Computed values

gas-phase reaction Hf(CH3)2Cp2 + SiH3OH → Hf(OSiH3)(CH3)2Cp + CpH, second reactant: a molecular model of a lone silanol, in its smallest model; surface modeled: silica by transition-state theory with Eckart tunneling on PBE0-D3(BJ)//ωB97X-D3(BJ) (remark: not checked against measurements; part of the path wasn't followed, so the barrier may be higher) -> log₁₀[k$_∞$(100 °C)/(cm³ molec⁻¹ s⁻¹)] -23.6, log₁₀[k$_∞$(200 °C)/(cm³ molec⁻¹ s⁻¹)] -21.8, log₁₀[k$_∞$(300 °C)/(cm³ molec⁻¹ s⁻¹)] -20.7, log₁₀[k$_∞$(400 °C)/(cm³ molec⁻¹ s⁻¹)] -19.8